First-principles data

Task: estimate the r2SCAN result for Pd2CuIn (P4/mmm) (+1% biaxial strain parallel to (110)).
Answer: computed band gap 0.0 eV

Task: estimate the LDA result for Sr2CaI6 (C2/m) (remark: doubtful: it includes the strain energy of another functional's geometry).
Answer: formation energy -2.0 eV per atom

Task: estimate the PBEsol result for TiSiC2 (P6_3mc) (+1.2% [0001]/[11-20] shear strain).
Answer: energy relative to the unstrained cell 0.278 meV/atom and shear stress 0.642 GPa

Q: What does PBEsol give for MgCd2Hg2Te5 (Imm2)?
A: The volume is 34 Å³ per atom.

Task: estimate the PBEsol result for Co2PtMn (Pmmm).
Answer: magnetic moment 0.0 μB per atom

Q: What does rev-vdW-DF2 give for WSBr2I2 (P1)?
A: The volume is 34 Å³ per atom.

Q: What does r2SCAN give for Al3B3N3SbP2 (P31m) (+0.75% biaxial strain parallel to (0001))?
A: The onset of strong absorption (10 per μm) is 2.817 eV, the reflectance at 589 nm is 26.12 %, the refractive index at 589 nm is 3.089, the extinction coefficient at 589 nm is 0.075, the refractive index at 193 nm is 2.596 and the extinction coefficient at 193 nm is 1.466.

Q: What does r2SCAN give for NbMn2Ga (Fm-3m) (spins alternating (001) planes)?
A: The volume is 14 Å³ per atom.

Q: What does HSE06 give for Cd2GeSiN4 (I-42m)?
A: The computed smallest direct gap is 1.890 eV.

Q: What does LDA give for AuCu7 (Fm-3m)?
A: The density of states within about 0.2 eV of the Fermi level is 0.294 states/eV per atom.

Task: estimate the PET-OMat-S (machine-learned potential) result for HfTi4C5 (R-3m) (+1.5% uniaxial strain along [11-20]).
Answer: volume 11 Å³ per atom

Q: What does LAK give for WC-type niobium nitride (+4.5% [11-20]/[1-100] shear strain)?
A: The density of states within about 0.2 eV of the Fermi level is 0.056 states/eV per atom, the energy relative to the unstrained cell is 13.80 meV/atom and the shear stress is 8.793 GPa.

Q: What does PBEsol give for BaMoH6 (R-3m)?
A: The formation energy is 0.1 eV per atom.

Task: estimate the r2SCAN result for Al7AsSb6 (I-4m2).
Answer: volume 28 Å³ per atom

Q: What does r2SCAN+D3(BJ) give for C10H8As3O6Nb (C2)?
A: The mean distance from the Nb site to its 2 nearest neighbours is 1.752 Å.

Q: What does r2SCAN give for NiHf (Pm-3m) (cell parameters taken from NiTi)?
A: The bulk modulus is 300 GPa.